Calculated properties

According to rev-vdW-DF2, the surface step CH3C(CH2)(O)C(CH2)CH2* + O* → CH3C(CH2)(O)C(CH)CH2* + OH* on the (10-11) face of ruthenium has a C-H distance in the transition state (breaking bond) of 1.52 Å, a H-O distance in the transition state (forming bond) of 1.38 Å, a magnitude of the transition state's imaginary frequency (rigid slab) of 1564 cm-1, a net Bader charge on the adsorbate in the transition state of -1.78 e and a zero-point correction to the forward barrier of -0.18 eV.
At the PBEsol on r2SCAN+rVV10 geometries level, perovskite SrTiO3 with 1 La_Sr and 1 Na_Sr substitutions in 8 formula units (most favorable arrangement found, cell and ions relaxed, space group C2, referred to pseudo-cubic axes a ≤ b ≤ c) (remark: not checked against measurements) shows a mean Born effective charge of Sr along a of 2.51 e, a mean Born effective charge of Sr along b of 2.51 e, a mean Born effective charge of Sr along c of 2.58 e, a mean Born effective charge of Na along a of 1.18 e, a mean Born effective charge of Na along b of 1.18 e and a mean Born effective charge of Na along c of 1.19 e.
According to HSE06 on r2SCAN geometries, an In atom (bonded to 6 O; 3.75 Å from the defect) at an O vacancy (charge 0; the missing O was bonded to 3 In and 1 Zn; nearest metals In at 1.3 Å, In at 2.1 Å, Zn at 2.2 Å, In at 2.9 Å and Ga at 3.0 Å) in InGaZnO4 (amorphous) (remark: such values missed their lab check, which had only other elements; a learned potential made the glass) has a quadrupole coupling C_Q of ¹¹⁵In of 239 MHz.
At the r2SCAN level, Ti at the coincidence heterointerface of Rh(111) on Si-terminated 3C-SiC(111) (1 solute per 0.75 nm², 4:3 surface unit cell match, twist angle 30°, SiC strain 0.7% and 0.7%) (remark: not checked against measurements; an idealized interface, with no sites tried inside the SiC; the conductor would break within itself first; includes a transfer of charge that parted faces wouldn't have) shows a free-surface segregation energy from a substitutional site in bulk Rh (negative if bound) (solute on the SiC fracture surface) of 2.36 eV.